compound	symmetry	system	functional	remark	result
rhombohedral Ga4HgP4Se	No. 160	Be dopant on a Ga site	a hydrogen-like model (on r²SCAN's band mass)	a hydrogen-like estimate	acceptor ionization energy 0.05 eV; deepest defect energy level (above the VBM or below the CBM, whichever is closer) 0.05 eV
triclinic Ti7Nb8C16Bi	No. 2	-	PBEsol	-	crystallographic density D_x 7.06 g/cm3; E_compound − E_competing phases 216 meV per atom; density of states at the Fermi energy 0.32 per eV per atom
orthorhombic Mn5B6	No. 65	-	r²SCAN+rVV10	-	largest site-resolved magnetic moment 2.42 Bohr magnetons; volume magnetization μ_0M 1.46 T; spin polarization ratio at the Fermi energy (absolute value) 24 %; lowest energy among non-FM spin configurations, referenced to FM 8 meV per magnetic atom
full-Heusler TiFe2Si	-	(111) face, nonmagnetic calculation	r2SCAN	may be polar	specific surface energy 3.51 J/m^2
LaAg	Pm-3m	(211) surface	LDA	perhaps lowered by a distortion	specific surface energy 1.00 J/m^2
monoclinic AgHoBaS3	No. 12	-	HSE06+D3	-	crystallographic density D_x 6.00 g/cm3; E_compound − E_competing phases 0 meV per atom
monoclinic manganese metasilicate (MnSiO3)	No. 15	-	r²SCAN+U+rVV10	-	largest site-resolved magnetic moment 4.23 Bohr magnetons; volume magnetization μ_0M 0.00 T; lowest energy among non-FM spin configurations, referenced to FM -14 meV per magnetic atom
monoclinic BiSc31O64	No. 8	-	HSE06	-	calculated band gap with SOC 4.34 eV